| formula | case | theory | remark | energy relative to O on the surface [eV] |
|---|---|---|---|---|
| subsurface interstitial O under the Si-terminated TaSi2(10-12) surface | the most weakly bound atom of an adsorbed layer of 9.8 O atoms/nm² (10 per cell), with the others left on the surface, most stable site 2.15 to 4.3 Å deep | r2SCAN+rVV10 on rescaled rev-vdW-DF2 geometries | the same calculation in rev-vdW-DF2 missed its lab check on pure metals; reference state: metastable, as a structure with one of the layer's atoms under the surface lies lower | 3.12 |
| interstitially dissolved O in the subsurface region of RuAl(110) terminated by Al and Ru | the most weakly bound atom of an adsorbed layer of 5.3 O atoms/nm² (4 per cell), with the others left on the surface, most stable site up to 2.15 Å deep | BEEF-vdW on rescaled rev-vdW-DF2 geometries | the same calculation in rev-vdW-DF2 missed its lab check on pure metals | 1.66 |
| interstitially dissolved O in the subsurface region of Ti₅Si₃(0001) terminated by Si and Ti | the most weakly bound atom of an adsorbed layer of 10.4 O atoms/nm² (5 per cell), with the others left on the surface, most stable site 2.15 to 4.3 Å deep | rev-vdW-DF2 | this method missed its lab check on pure metals; reference state: metastable, as a structure with one of the layer's atoms under the surface lies lower | -2.30 |
| interstitial O in the Pt(111) subsurface | the most weakly bound atom of an adsorbed layer of 10.6 O atoms/nm² (5 per cell), with the others left on the surface, most stable site 2.15 to 4.3 Å deep | r2SCAN+rVV10 on rescaled rev-vdW-DF2 geometries | the same calculation in rev-vdW-DF2 missed its lab check on pure metals; the layer reconstructs the surface, and other reconstructions may be lower; a whole plane shifted sideways, so it may depend on the slab's size; metastable, as a structure with a displaced host atom lies lower | 1.58 |
| interstitial O in the Ru(0001) subsurface | the most weakly bound atom of an adsorbed layer of 10.5 O atoms/nm² (6 per cell), with the others left on the surface, most stable site 2.15 to 4.3 Å deep | rev-vdW-DF2 | this method missed its lab check on pure metals | 3.30 |